Simulation summary

formula, symmetry, functional, remark, result
Ba₂NiBi₅, No. 107, r2SCAN+rVV10, -, real part of the relative permittivity at 633 nm -8.6; Im(ε) at 633 nm 15
Rb3NpO4(OH)2·3H2O, C2/c, DFT-r2SCAN, -, VB1–VB2 splitting 0.00 eV
Sr₂Ir₂Zn₃, No. 12, DFT-r2SCAN, -, real part of the relative permittivity at 633 nm -5.7; Im(ε) at 633 nm 13
Nb₅MoSb₂, No. 115, DFT-r2SCAN, -, minimum Nb–Mo interatomic distance 2.62 Å; shortest Nb–Nb distance 2.62 Å; minimum Nb–Sb interatomic distance 2.93 Å
SrGa₂O₄ (strontium gallate), No. 4, DFT-r2SCAN, -, heat of formation -2.45 eV atom⁻¹
Rb₃ScNp₂S₆, No. 12, r2SCAN+rVV10, -, average electron effective mass 0.44 m_e
AgInAs₂O₇, No. 15, DFT-r2SCAN, -, conduction-band effective mass at 12° from the a axis 0.33 m_e; electron effective mass along b 0.34 m_e; effective electron mass at 12° to the ab-plane normal 0.37 m_e
Ba2YFeO6, Fm-3m, r2SCAN+U, -, bulk modulus K 142 GPa
brianite (Na₂CaMg(PO₄)₂), -, r2SCAN shifted to the HSE06 gap, -, lowest photon energy with direct absorption coefficient α_dir ≥ 1 μm⁻¹ 7.98 eV; computed onset energy in excess of the band gap Eg 0.80 eV; lowest photon energy with direct absorption coefficient α_dir ≥ 10 μm⁻¹ 8.68 eV; direct absorption coefficient at 589 nm 0.00 per μm; η_max of an ideal 0.5 μm thick solar cell (direct transitions only) 0.0 %
TlPbYBr₆, No. 163, DFT-HSE06, -, computed direct gap Eg^dir 4.32 eV; computed electronic band gap Eg with SOC included 3.57 eV; computed SOC-corrected minimum direct gap 3.57 eV
Ca₂Pt₃InSi₄, No. 115, DFT-r2SCAN, -, shear modulus 39.7 GPa; tensile modulus 107 GPa; Poisson ratio 0.35; ρ_calc 8.12 g/cc; bulk modulus 121 GPa; elastic anisotropy index Aᵁ 0.21
Rh₄ZnGa₃, No. 166, DFT-r2SCAN, "metallic, and in good metals electrons carry most of the heat", "bulk-to-shear modulus ratio 2.23; longitudinal sound velocity vL 5.64 km s⁻¹; transverse acoustic velocity 2.99 km s⁻¹; mean sound velocity vm 3.34 km s⁻¹; Debye characteristic temperature 418 K; κL,min 1.1 W m-1 K-1"
Ca2Au6Sb, P-3m1, DFT-r2SCAN, -, density of states at the Fermi level with spin-orbit coupling 0.32 per eV per atom
Ag9InGa2, P4/mmm, DFT-r2SCAN, -, "ħω_p (intraband, unscreened) 7.91 eV; unscreened plasma energy (minimum over polarisation directions) 7.66 eV; Q_LSP (−ε′/ε″) at 633 nm 3.5; solar absorptance of an opaque sample 15 %; visible transmittance T_vis at a film thickness of 10 nm 42 %; hyperbolic bandwidth 0.00 eV"
Fr₃RbF₄, No. 65, DFT-r2SCAN, -, energy above the convex hull 14 meV atom⁻¹; ρ_calc 6.25 g/cc; SOC-corrected formation energy -2.778 eV atom⁻¹
TiCo₂Au, No. 123, DFT-r2SCAN, -, density of states at the Fermi level with spin-orbit coupling 0.37 per eV per atom
Ce₂IrPdGe₄, No. 38, DFT-r2SCAN, -, DOS at the Fermi level 0.62 per eV per atom
LiBaCrF₆, No. 14, DFT-HSE06, -, computed direct gap Eg^dir 5.92 eV
KAg₃Te₂, No. 12, r2SCAN+rVV10, -, energy above the convex hull 0.0 meV atom⁻¹; cohesive energy (E_coh) 3.01 eV atom⁻¹; ρ_calc 6.32 g/cc; SOC-corrected formation energy -0.431 eV atom⁻¹
Sc₅Si₂Sb₂, No. 64, DFT-r2SCAN, -, cell volume per atom 21.5 A^3/atom
CeMnBr₆, No. 162, r2SCAN+U+rVV10, -, bulk modulus K 13 GPa
MoCrMn, No. 74, DFT-r2SCAN, -, average spin moment ms per Cr site including the moments it induces 0.73 μ_B; average spin moment ms per Mn site including the moments it induces 2.29 μ_B
PdPtB, No. 10, DFT-r2SCAN, -, real part of the relative permittivity at 633 nm 6.2; Im(ε) at 633 nm 18
YCuGa, No. 62, DFT-r2SCAN, -, mean Bader atomic volume of yttrium 15.8 Å3; mean Bader atomic volume of copper 19.1 Å3; mean Bader atomic volume of gallium 21.5 Å3
PtGeSe, P213, DFT-r2SCAN, -, "rate of change of the band gap with pressure 26.9 meV/GPa; computed bandgap volume deformation potential αV -3.65 eV; computed direct band gap deformation potential ∂Eg,dir/∂ln V -1.98 eV; bulk modulus 135 GPa"
Sc2Mg2Ag2CdTl, P-4m2, DFT-r2SCAN, -, PDOS(EF) of scandium 3d orbitals per eV per atom of Sc 0.67; PDOS(EF) of silver 4d orbitals per eV per atom of Ag 0.035; PDOS(EF) of cadmium 4d orbitals per eV per atom of Cd 0.008; PDOS(EF) of thallium 6s orbitals per eV per atom of Tl 0.012; PDOS(EF) of thallium 6p orbitals per eV per atom of Tl 0.29
Y₂Ti₃Ge₄, No. 14, DFT-r2SCAN, -, heat of formation -0.88 eV atom⁻¹
Hf₅ZnSb₃, No. 193, DFT-r2SCAN, -, real part of the relative permittivity at 633 nm 0.77; Im(ε) at 633 nm 23
La4Pb3, I-43d, DFT-r2SCAN, -, mean Bader atomic volume of lanthanum 26.9 Å3; mean Bader atomic volume of lead 45.8 Å3
AgZnCr₄Se₈, No. 216, DFT-r2SCAN, -, magnetization 0.44 T; spin polarization at EF 62 %
Ca₉In₄, No. 87, DFT-r2SCAN, -, number of electrons outside the atoms per formula unit 0.30
CaPd₂Ga₅, No. 71, DFT-r2SCAN, -, PDOS(EF) of calcium 3d orbitals per eV per atom of Ca 0.20; PDOS(EF) of palladium 4d orbitals per eV per atom of Pd 0.16; PDOS(EF) of gallium 4s orbitals per eV per atom of Ga 0.046; PDOS(EF) of gallium 4p orbitals per eV per atom of Ga 0.24